First-principles data

formula	symmetry	system	functional	remark	result
intermetallic BaSr2In3	-	(101) film, roughly 8 Å in thickness, a {310} face of the cubic parent, outermost indium substituted with aluminum	r2SCAN	-	electronic density of states near the Fermi level (within about 0.2 eV) 0.586 states/eV per atom
TiNi3Si8 (titanium nickel silicide)	C2/m	Al_Si center (site 2 of 4), 1 out of 24	r²SCAN+SOC	doubtful: it includes the strain energy of another functional's geometry	energy of substitution -0.81 eV